First-principles data

[HSE06] beta2-Na2UF6, neutral antisite U on the Na sublattice (UNa), calculated in a cell of 27 atoms: calculated widest gap near the Fermi level = 0.920 eV, calculated gap between filled and empty levels = 0.288 eV, net spin moment of the cell = 11 μB, largest spin moment on one atom = 2.331 μB